Calculated properties

Q: What does HSE06 give for alpha-cristobalite GeO2 (space group P41212)?
A: The theoretical lowest direct bandgap is 5.45 eV.
Experimentally, GeO2 (rutile, P42/mnm) has a band gap of 4.68 eV.

Q: What does HSE06 give for Cs₃Ca₂I₇ (space group I4/mmm, no. 139)?
A: The theoretical lowest direct bandgap is 4.98 eV and the theoretical E_gap with SO coupling is 4.54 eV.

Task: estimate the r²SCAN result for CaTiO₃ (calcium titanium trioxide) (space group R3c, no. 161).
Answer: theoretical lowest direct bandgap 3.32 eV
In experiments on CaTiO3 (orthorhombic perovskite, Pnma), the smallest direct gap is 3.5 eV (Gamma-Gamma, approximate).

Task: estimate the HSE06+D3 result for NaSbO2 (space group P21/m).
Answer: theoretical lowest direct bandgap 3.30 eV, mass per unit volume 5.05 g/cm^3 and energy relative to competing phases 73 meV per atom

Task: estimate the HSE06 result for BaCO3 (space group R3m).
Answer: theoretical lowest direct bandgap 6.60 eV

Task: estimate the r2SCAN+rVV10 result for TlYSe₂ (space group P6₃/mmc, no. 194).
Answer: theoretical lowest direct bandgap 2.42 eV

Task: estimate the HSE06 result for AlICl6 (space group P21).
Answer: theoretical lowest direct bandgap 3.43 eV

Task: estimate the HSE06 result for RbNa₂Ag₃P₂ (space group R3̄m, no. 166).
Answer: theoretical lowest direct bandgap 1.22 eV

Task: estimate the HSE06 result for KBS2 (space group R-3c).
Answer: theoretical lowest direct bandgap 3.76 eV

Task: estimate the HSE06 result for K₂GeO₂ (space group P2₁2₁2₁, no. 19).
Answer: theoretical lowest direct bandgap 3.38 eV

Q: What does r²SCAN give for SrZr₄(AsO₄)₆ (space group R3̄, no. 148)?
A: The theoretical lowest direct bandgap is 5.17 eV.

Task: estimate the r2SCAN+rVV10 result for SrSnSiS₄ (space group Ama2, no. 40).
Answer: theoretical lowest direct bandgap 2.30 eV

Task: estimate the HSE06 result for Cs2BiCuBr6 (space group Fm-3m).
Answer: theoretical lowest direct bandgap 2.83 eV

Q: What does HSE06 give for HfS₂ (hafnium(IV) sulfide) (space group R3̄m, no. 166)?
A: The theoretical lowest direct bandgap is 2.98 eV.

Task: estimate the HSE06 result for KSrAs (space group P6̄m2, no. 187).
Answer: theoretical lowest direct bandgap 0.19 eV and mass per unit volume 2.71 g/cm^3

Task: estimate the HSE06 result for Au₃TaTe₄ (space group I4̄2m, no. 121).
Answer: theoretical lowest direct bandgap 0.52 eV